Calculated properties

When MgAl₂TiO₆ in R3̄ is calculated with DFT-r2SCAN, the frequency of the lowest Γ-point optical mode (negative values denote imaginary frequencies) is 145.9 1/cm, the average κ_L at 300 K is 9.932 W/(m·K), the κ_ph(300 K) perpendicular to the c axis is 12.47 W/(m·K), the c-axis phonon thermal conductivity κ_ph at T = 300 K is 4.851 W/(m·K) and the average lattice thermal conductivity of the isotopically pure crystal at 300 K is 9.981 W/(m·K).
We ran DFT-r2SCAN on In₂GaAlSb₄ in I4̄2m and found that its frequency of the lowest Γ-point optical mode (negative values denote imaginary frequencies) is 51.05 1/cm, its average κ_L at 300 K is 14.59 W/(m·K), its κ_ph(300 K) perpendicular to the c axis is 15.27 W/(m·K), its c-axis phonon thermal conductivity κ_ph at T = 300 K is 13.23 W/(m·K) and its average lattice thermal conductivity of the isotopically pure crystal at 300 K is 14.71 W/(m·K).
When ScAs3Se4Te2 in Cm is calculated with rVV10, the frequency of the lowest Γ-point optical mode (negative values denote imaginary frequencies) is 39.46 1/cm.
We ran DFT-HSE06 on Ag₂CuAl₉ in P3̄m1 and found that its frequency of the lowest Γ-point optical mode (negative values denote imaginary frequencies) is 38.69 1/cm.
When La₂Au in Fm3̄m is calculated with SevenNet-0 (machine-learned potential), the frequency of the lowest Γ-point optical mode (negative values denote imaginary frequencies) is 72.20 1/cm.
We ran DFT-PBEsol on Hg₆S₃Se₂Te in P3m1 and found that its frequency of the lowest Γ-point optical mode (negative values denote imaginary frequencies) is 13.83 1/cm.
When MgWRh₂ in P4/mmm (ε_biax = +4.5% in the (100) plane) is calculated with PET-OMAD-S (machine-learned potential), the frequency of the lowest Γ-point optical mode (negative values denote imaginary frequencies) is 117.6 1/cm.
We ran DFT-HSE06 on In₄N₂PSb in P3m1 and found that its frequency of the lowest Γ-point optical mode (negative values denote imaginary frequencies) is 27.79 1/cm.